Computed values

With Boltzmann equation in r²SCAN, we obtain for RbSrBiO₃ (space group P3, no. 143) a Wigner coherence term as a fraction of the total lattice thermal conductivity at 300 K (r2SCAN, Boltzmann transport) of 14 %, a directionally averaged lattice contribution to the thermal conductivity at 300 K (DFT, r2SCAN) of 1.55 W/(m K), a max-to-min anisotropy ratio of the phonon thermal conductivity at 300 K from r²SCAN BTE calculations of 2.36, a lowest directional κL at 300 K (r2SCAN, phonon BTE) of 0.81 W/(m K) and a mean ratio of phonon line width to phonon frequency at 300 K (DFT-BTE, r2SCAN) of 4.4 %. With r²SCAN, we obtain for K₂ZnF₄ (space group I4/mmm, no. 139) a crystal density of 3.41 g/cc, a signed distance to the hull of all other phases (positive above) of -5 meV/atom and a cohesion energy of 3.83 eV per atom. With r²SCAN+rVV10, we obtain for Ba₂NiTiO₅ (space group P6₃/mmc, no. 194) an atomic volume of 16.0 Å3/atom. Calculations on KPtP (space group P2₁3, no. 198) with r²SCAN yield a theoretical E_gap of 0.00 eV. Calculations on Ta₂O₃(SeO₄)₂ (space group R-3m, no. 166) with HSE yield a theoretical lowest direct bandgap of 4.45 eV. With r²SCAN+rVV10, we obtain for GaB₂F₇ (space group C2, no. 5) an atomic volume of 13.8 Å3/atom. With r²SCAN+rVV10, we obtain for TlTaBr₅Cl₃ (space group P-1, no. 2) a crystal density of 5.08 g/cc, a signed distance to the hull of all other phases (positive above) of 30 meV/atom and a cohesion energy of 3.25 eV per atom. Calculations on BaMgTa₂O₆ (space group R3, no. 146) with r²SCAN (remark: the magnetic order is undecided) yield a largest local moment of 0.18 μ_B, a spontaneous magnetization of 0.07 T, a magnitude of the spin polarization at the Fermi level of 16 % and an energy advantage of parallel spin alignment over the best alternative arrangement of 0.0 meV per magnetic atom. With GGA-PBEsol, we obtain for MgHf3S6 (space group C2/m) (wavelength: 633, thickness: 10) a lowest plasma energy Ep over electric-field directions of 1.90 eV, a ratio of the second-largest to the largest principal plasma energy of 0.99, a spectral width of the transparent region above the lowest plasmon frequency of 0.67 eV, a power reflection coefficient at 633 nm of 19 %, a Q_LSP (−ε′/ε″) at 633 nm of 0.00 and a lightness in CIE L*a*b* colour space of 61. With r²SCAN+rVV10, we obtain for CaSb₂S₄ (space group R-3m, no. 166) a net spin moment of 0.00 μ_B/atom. Calculations on Tl5BiGe2I12 (space group R3) with optB86b-vdW yield a crystal density of 5.81 g/cc and a signed distance to the hull of all other phases (positive above) of 59 meV/atom. Calculations on Zr₃Cu (space group P4/mmm, no. 123) with r²SCAN yield a r2SCAN electron-phonon resistivity at 300 K in the lowest-resistivity direction of 39.71 μΩ·cm, a ratio of the largest to the smallest principal resistivity calculated with r2SCAN of 1.66, a Ziman resistivity ρe-ph at T = 77 K (r²SCAN) of 8.67 μΩ·cm, a r2SCAN relative temperature coefficient of the electron-phonon resistivity, d(ln ρ)/dT, at 300 K of 0.35 % per K, a Drude momentum relaxation time at T = 300 K calculated with r²SCAN of 9.2 fs and an intraband plasma energy at the r2SCAN level of 3.41 eV.